Computed values

compound	symmetry	system	method	remark	result
Sc3S4	C2/m	-	r2SCAN	-	atomic volume 20.1 Å^3/atom
GaPoBr	P21/c	Ni on Ga's site	r2SCAN+rVV10 with HSE06 band edges	further charges may be stable	no. of unpaired e⁻ (charge -1) 2; no. of unpaired e⁻ (charge -2) 1
perovskite CuSeO3	Pnma	(101) surface, ending in O over 2 Se, 2 O and 2 O	r2SCAN	-	E_CBM − E_SS (lowest unoccupied surface state) 0.24 eV; isotropic part of the surface stress tensor (positive for tension) 1.1 N/m
Sr₃AuSn₃(201̄) slab	C2/m	outermost layer Sr, subsurface Sr₂Sn	r2SCAN	-	isotropic part of the surface stress tensor (positive for tension) 0.7 N/m
Ac₃Si₂S₈I	C2/c	Zr dopant on an Ac site (Zr_Ac), site 8f at 0.2 0.38 0.68	r2SCAN+rVV10 with HSE06 band edges	-	(+/0) thermodynamic transition level above the valence band edge 2.06 eV; (+/0) thermodynamic transition level below the conduction band edge 1.95 eV; (0/-) thermodynamic transition level above the valence band edge 3.15 eV; (0/-) thermodynamic transition level below the conduction band edge 0.86 eV
SnTe₃O₈	Ia3̄	O monovacancy (V_O), site 16c at 0.17 0.17 0.17	r2SCAN with HSE06 band edges	further charges may be stable	luminescence band width at 300 K for capture of a hole by the defect with charge 0 0.63 eV
cuprite (Cu₂O)	-	self-trapped hole	r2SCAN	no self-trapped carrier was found	trapping energy 0.00 eV
2H-WS₂	-	Mo–vacancy defect pair (Mo_W–V_S)	HSE06	-	(0/-) thermodynamic transition level above the valence band edge 0.87 eV; (0/-) thermodynamic transition level below the conduction band edge 0.64 eV
cubic Sc₂O₃	-	Al–H defect pair (Al_Sc–Hᵢ)	HSE06	-	metastable (+/0) thermodynamic transition level above the valence band edge 5.66 eV; metastable (+/0) thermodynamic transition level below the conduction band edge 0.04 eV
Cd3TeS2	Fdd2	Tb on Cd's site, site 16b at 0.0 0.24 0, in the growth that favours it most	r2SCAN+rVV10 with HSE06 band edges	-	formation energy in the +1 charge state with the Fermi level at the valence band maximum -0.09 eV; formation energy in the 0 charge state with the Fermi level at the valence band maximum 1.56 eV
K2NiF4-type Ca₂SiO₄(110) slab	-	outermost layer a half layer of O, subsurface Ca₂SiO₂, from the bulk band edges	HSE06	-	ionisation energy 7.03 eV
Ba(AsF6)(BF4)	Pnma	(001) surface, ending in half a plane of F over 2 F, As, half a plane of F and 2 F	r2SCAN	-	surface relaxation Δz of the outer F atoms (relative to the slab center, outward positive) -1.26 Å